Computed values

cubic CaSiO3 perovskite in Pm-3m by GGA-PBEsol -> B0 231 GPa; vs expt.: bulk modulus = 246 GPa (perovskite, third-order Birch-Murnaghan fit, X-ray diffraction compression)
Ge3Si3N8 in R3 by GGA-PBEsol -> B0 229 GPa
SnSi5C6 in P3m1 by PET-OMat-S (machine-learned potential) -> B0 183 GPa
SrFI in P63/mmc by SevenNet-l3i5 (machine-learned potential) -> B0 36 GPa